Calculated properties

ScTaOs2 (Fm-3m) was studied in Meep, on r²SCAN, where its wire-grid polarisation extinction ratio for 365 nm light equals 44.7 dB and its pass-axis transmittance of the wire grid at 365 nm equals 62 %. Y3MgN (Pm-3m) was studied in Meep, on r²SCAN, where its wire-grid polarisation extinction ratio for 365 nm light equals 23.4 dB and its pass-axis transmittance of the wire grid at 365 nm equals 65 %. Ta3V2Ir5Ge5 (I-4m2) was studied in Meep, on r²SCAN with the gap of HSE06, where its wire-grid polarisation extinction ratio for 365 nm light equals 56.0 dB and its pass-axis transmittance of the wire grid at 365 nm equals 59 %. Sc4Tc2AlSi (P4/mmm) was studied in Meep, on r²SCAN, where its wire-grid polarisation extinction ratio for 365 nm light equals 37.9 dB and its pass-axis transmittance of the wire grid at 365 nm equals 64 %. Within Meep, on r²SCAN with the gap of HSE06, Ge2SbAs3 (Pbam) (gap: HSE06, wavelength: 365, period: 100, width: 30, height: 150) is found to have a wire-grid polarisation extinction ratio for 365 nm light of 46.5 dB and a pass-axis transmittance of the wire grid at 365 nm of 58 %. Within an index that was given by hand, V3MoN4 (P-6m2) (gap: HSE06, wavelength: 365, period: 100, width: 30, height: 150) (remark: with an index that was given by hand) is found to have a wire-grid polarisation extinction ratio for 365 nm light of 65.1 dB, a pass-axis transmittance of the wire grid at 365 nm of 58 %, a n_film(365 nm) of 4.04 and an optical constant k of the film at 365 nm of 2.41. TiOSe (P213) was studied in Meep, on r²SCAN+U with the gap of HSE06, where its wire-grid polarisation extinction ratio for 365 nm light equals 39.4 dB and its pass-axis transmittance of the wire grid at 365 nm equals 57 %. Within Meep, on r²SCAN, Al2BiSb2 (P3m1) (gap: HSE06, wavelength: 365, period: 100, width: 30, height: 150) is found to have a wire-grid polarisation extinction ratio for 365 nm light of 38.0 dB and a pass-axis transmittance of the wire grid at 365 nm of 62 %. Sc15Ru20In4Ga (I4/m) (gap: HSE06, wavelength: 365, period: 100, width: 30, height: 150) was studied in Meep, on r²SCAN, where its wire-grid polarisation extinction ratio for 365 nm light equals 43.4 dB and its pass-axis transmittance of the wire grid at 365 nm equals 62 %. Within Meep, on r²SCAN, Re4IrAl2 (I4/mmm) is found to have a wire-grid polarisation extinction ratio for 365 nm light of 43.5 dB and a pass-axis transmittance of the wire grid at 365 nm of 62 %. Within Meep, on r²SCAN, SrRhAl4Si2 (R-3m) is found to have a wire-grid polarisation extinction ratio for 365 nm light of 28.0 dB and a pass-axis transmittance of the wire grid at 365 nm of 65 %. Zr2Co2GeTe (R3m) was studied in Meep, on r²SCAN with the gap of HSE06, where its wire-grid polarisation extinction ratio for 365 nm light equals 51.0 dB and its pass-axis transmittance of the wire grid at 365 nm equals 55 %.